First-principles data

orthorhombic SrCaAuAl [Amm2, no. 38], (010) face, 6.5 Å thick layer
functional: DFT (r2SCAN)
nearest-neighbor distance averaged over all atoms: 2.890 Å
geometric slab thickness excluding atomic radii: 4.549 Å
smallest interatomic separation: 2.549 Å

Ta7Ni6 [R-3m], (10-11) surface, 12.5 Å film
functional: DFT (r2SCAN)
nearest-neighbor distance averaged over all atoms: 2.521 Å
geometric slab thickness excluding atomic radii: 11.79 Å
smallest interatomic separation: 2.328 Å